| Crystal | Space group | Theory | NN H–C separation [Å] | NN C–O separation [Å] | Minimum C–C interatomic distance [Å] | NN Re–C separation [Å] |
|---|---|---|---|---|---|---|
| C18H8O6Re2 | P2_1/c, #14 | r²SCAN+rVV10 | 1.08 | 1.16 | 1.21 | 1.90 |